Calculated properties

[rev-vdW-DF2] dissociation of adsorbed Ta(CH3O)4 to adsorbed Ta(CH3O)3 and CH3O on N-terminated ε-TaN(10-11): Ta–O distance in the transition state, breaking bond = 2.73 Å, imaginary frequency of the transition state (magnitude, rigid slab) = 132 1/cm, net Bader charge on the adsorbate in the activated complex = -0.26 e, E_ZPE(TS) − E_ZPE(IS) = -0.06 eV